Calculated properties

monoclinic In2Ti3O7 [#11] by rev-vdW-DF2 => cell volume per atom 14 A^3/atom
orthorhombic KSiAsTe [#29] by r²SCAN => cell volume per atom 31 A^3/atom
monoclinic CaMg3Ni2H8 [#15] by HSE06 => theoretical smallest direct gap 2.19 eV
Zr8O2N3 [C2/m] by r²SCAN => ΔEf -1.8 eV atom⁻¹
rhombohedral Co2RuO6 [#148] by r²SCAN+rVV10 (remark: the magnetic order is undecided) => net magnetic moment μ 0.0 μB/atom
triclinic Lu2HfS5 [#2] by r²SCAN+D4 => ΔEf -2.1 eV atom⁻¹
tetragonal Ba2MgO2F2 [#139], (001) surface plane by HSE06, with the vacuum from r²SCAN => HSE06 ionization potential of the most stable surface 3.84 eV, electron affinity (EA) from the HSE06 hybrid functional -1.04 eV
tetragonal Mn2AsTe [#122] by r²SCAN => ΔEf -0.3 eV atom⁻¹
monoclinic Zn2Ta2O7 [#12] by r²SCANh => theoretical smallest direct gap 5.06 eV, density 6.83 g/cm^3, signed distance to the hull of all other phases (positive above) 104 meV per atom
trigonal NaAg2Y3F12 [#143] by derived from HSE06, and from the study of self-trapping (r²SCAN, with the carrier's self-interaction removed), with any spin-orbit correction => theoretical band gap (including any spin-orbit correction) minus the self-trapped hole level depth 1.74 eV
tetragonal LaNi2As2 [#139] by r²SCAN => ΔEf -0.9 eV atom⁻¹
tetragonal nickel niobate [#136] by r²SCAN+U => largest local moment 1.70 μB, saturation magnetisation μ_0M_s 0.00 T, energy of the lowest non-ferromagnetic order relative to the ferromagnetic state -4 meV per magnetic atom
monoclinic vanadium tetrafluoride [#14] by HSE06 => theoretical band gap 4.0 eV
tetragonal Ba2Sc8Ni7Sb8S2 [#115] by r²SCAN => bulk elastic modulus 84 GPa
monoclinic WBS4 [#4], (001) surface plane, atoms: as cut, against: water by band alignment (HSE06, as a correction to r²SCAN+rVV10) => HSE06 driving force for photocatalytic H₂ evolution at pH 7 0.54 eV, HSE06 driving force for water oxidation at pH 7 0.68 eV, lower of the HSE06 driving forces for hydrogen and oxygen evolution at pH 7 0.54 eV
rhombohedral BaSn(BO3)2 [#148] by r²SCAN => rigidity modulus 43 GPa, modulus of elasticity in tension 114 GPa